compound	case	method	remark	quadrupole coupling C_Q of ¹⁷O [MHz]	field-gradient asymmetry η
amorphous InGaZnO4 (cooled at 270 K/ps)	O atom (bonded to 2 In and 2 Ga; 3.36 Å from the defect) at interstitial H (charge +1; as a hydroxyl; nearest metals Ga at 2.4 Å, In at 2.6 Å, In at 2.8 Å, Zn at 2.9 Å and Ga at 3.1 Å)	r²SCAN	such values missed their lab check; a learned potential made the glass	-2.85	0.83